bare, unpassivated (001) surface of the monoclinic polymorph of HfO2, surface O atom (bonded to 2 Hf, and to In of the adsorbate; level with the adsorbate-free surface's top heavy atom) beside intact adsorbed InMe3, adsorbed at an areal density of 0.95/nm² / r2SCAN ΔSCF on r2SCAN+rVV10 geometries (remark: its lab check passed, but had no case like this; the surface is metastable, as it has a lower form) / O 1s core-level binding energy (CLBE, from the surface's pre-adsorption vacuum level, aligned to one measured peak) 535.53 eV / O 1s BE shift from the substrate signal -0.51 eV / initial-state component of the O 1s binding energy shift with respect to the substrate line -0.46 eV / relaxation contribution to the O 1s chemical shift with respect to the substrate peak -0.05 eV
hydroxylated hexagonal La2O3(0001), with 10.0 OH per nm², surface O atom (bonded to O and 5 La; 3.5 Å below the adsorbate-free surface's top heavy atom) beside reacted F2 (split into 2 × F (on La)), coverage 0.83 per nm² / PBEsol ΔSCF on r2SCAN+rVV10 geometries (remark: its lab check passed, but had no case like this; one of several forms of this termination; the surface is metastable, as it has a lower form; other products may be lower; a little less sure, as it converged slowly) / O 1s core-level binding energy (CLBE, from the surface's pre-adsorption vacuum level, aligned to one measured peak) 535.34 eV
hydroxylated w-ZnO(0001) with a bridging OH coverage of 5.6 nm⁻², O atom (in CHO2; bonded to C, and to Zn of the surface; one of 2 alike) of the adsorbed product of the step OH* + HCOOH → O2CH* + H2O, adsorbed at an areal density of 0.92/nm² / HSE06 ΔSCF on r2SCAN+rVV10 geometries (remark: the slab has an unscreened polarization field; the slab's own field lowers the top's lines by roughly 0.2 eV against the substrate's; the product may have lower forms) / O 1s core-level binding energy (CLBE, from the surface's pre-adsorption vacuum level, aligned to one measured peak) 535.58 eV / O 1s BE shift from the substrate signal 2.46 eV
hydroxylated α-Al2O3(0001), with 5.1 terminal OH and 5.1 bridging OH per nm², surface O atom (bonded to Al, and to Si of the adsorbate; level with the adsorbate-free surface's top heavy atom) beside the adsorbed product of the step O-H* + SiH3(NiPr2) → O-SiH3* + HNiPr2, coverage 0.73 per nm² / HSE06 ΔSCF on r2SCAN+rVV10 geometries (remark: its lab check passed, but had no case like this; the product may have lower forms) / O 1s core-level binding energy (CLBE, from the surface's pre-adsorption vacuum level, aligned to one measured peak) 536.54 eV / O 1s BE shift from the substrate signal 0.06 eV
beta-Ga2O3 (010) (clean surface), surface O atom (bonded to 2 Ga, and to Si of the adsorbate; 0.1 Å above the adsorbate-free surface's top heavy atom) beside reacted SiCl4 (split into Cl2Si (on O) and 2 × Cl (on Ga)), adsorbed at an areal density of 0.73/nm² / HSE06 ΔSCF on r2SCAN+rVV10 geometries (remark: its lab check passed, but had no case like this; the surface is metastable, as it has a lower form; other products may be lower) / O 1s core-level binding energy (CLBE, from the surface's pre-adsorption vacuum level, aligned to one measured peak) 537.94 eV / O 1s BE shift from the substrate signal 1.65 eV
β-Si3N4(0001) slab terminated by 6.0 OH and 6.0 NH per square nanometer of surface, surface O atom (bonded to Si, and to Hf of the adsorbate; accepting an H bond from N; 0.1 Å above the adsorbate-free surface's top heavy atom) beside reacted Hf(NEtMe)4 (turned into C12H33HfN4 (with H from the slab, on O)), adsorbed at an areal density of 0.67/nm² / r2SCAN ΔSCF on r2SCAN+rVV10 geometries (remark: its lab check passed, but had no case like this; the surface is metastable, as it has a lower form; other products may be lower) / O 1s core-level binding energy (CLBE, from the surface's pre-adsorption vacuum level, aligned to one measured peak) 536.07 eV
α-cristobalite SiO2(101) with 4.9 OCH3 per nm², surface O atom (bonded to H and Si; donating an H bond to Br; 1.3 Å below the adsorbate-free surface's top heavy atom) beside reacted HBr (split into CH3Br (with CH3 from the slab, with no bond to the surface) and H (on O)), coverage 0.61 per nm² / r2SCAN ΔSCF on r2SCAN+rVV10 geometries (remark: its lab check passed, but had no case like this; other products may be lower) / O 1s core-level binding energy (CLBE, from the surface's pre-adsorption vacuum level, aligned to one measured peak) 537.15 eV / O 1s BE shift from the substrate signal 0.30 eV / initial-state component of the O 1s binding energy shift with respect to the substrate line -0.05 eV / relaxation contribution to the O 1s chemical shift with respect to the substrate peak 0.35 eV
Si0.5Ge0.5(100) passivated with OH on the Si end and H on the Ge end of every dimer, switching sides from one dimer to the next in the row, O atom (in O3Ru; bonded to Ru, and to 2 Si of the surface) of reacted RuO4 (split into O2Ru (on Ge and Si), O (on Si) and O (on Ge and Si)), adsorbed at an areal density of 0.82/nm² / r2SCAN ΔSCF on r2SCAN+rVV10 geometries (remark: its lab check passed, but had no case like this; one random arrangement of the alloy; other products may be lower) / O 1s core-level binding energy (CLBE, from the surface's pre-adsorption vacuum level, aligned to one measured peak) 536.34 eV
hydroxylated monoclinic ZrO2(-111) surface (4.5 bridging OH/nm²), surface O atom (bonded to H and 3 Zr; donating an H bond to Cl; 0.7 Å below the adsorbate-free surface's top heavy atom) beside intact adsorbed TaCl5, adsorbed at an areal density of 0.75/nm² / HSE06 ΔSCF on r2SCAN+rVV10 geometries (remark: its lab check passed, but had no case like this; a bond of the surface opens) / O 1s core-level binding energy (CLBE, from the surface's pre-adsorption vacuum level, aligned to one measured peak) 536.67 eV / O 1s BE shift from the substrate signal 2.04 eV
OH/H-terminated Si(100)-(2×1) (one of each per dimer, all OH on the same side of the dimer row), surface O atom (bonded to H, and to Ti of the adsorbate; accepting an H bond from O; 0.8 Å above the adsorbate-free surface's top heavy atom) beside reacted Ti(OMe)4 (turned into C4H13O5Ti (with OH from the slab, on Si)), adsorbed at an areal density of 0.85/nm² / HSE06 ΔSCF on r2SCAN+rVV10 geometries (remark: its lab check passed, but had no case like this; the surface is metastable, as it has a lower form; other products may be lower) / O 1s core-level binding energy (CLBE, from the surface's pre-adsorption vacuum level, aligned to one measured peak) 535.65 eV
hydroxylated anatase TiO2(001), with 4.7 terminal OH per nm², surface O atom (bonded to 3 Ti, and to Hf of the adsorbate; 1.8 Å below the adsorbate-free surface's top heavy atom; one of 2 alike) beside intact adsorbed HfBr4, coverage 0.78 per nm² / PBEsol ΔSCF on r2SCAN+rVV10 geometries (remark: its lab check passed, but had no case like this; the real surface's full reconstruction is left out) / O 1s core-level binding energy (CLBE, from the surface's pre-adsorption vacuum level, aligned to one measured peak) 535.90 eV / O 1s BE shift from the substrate signal 0.21 eV
0.5 ML O(3-fold hollow)/W(110)-(2×1), O atom (in O2Ru; bonded to Ru, and to 3 W of the surface) of reacted RuO4 (split into O2Ru (on W) and 2 × O (on W)), adsorbed at an areal density of 0.88/nm² / r2SCAN ΔSCF on r2SCAN+rVV10 geometries (remark: its lab check passed, but had no case like this; other products may be lower) / O 1s core-level binding energy relative to EF (calibrated against one experimental peak) 530.60 eV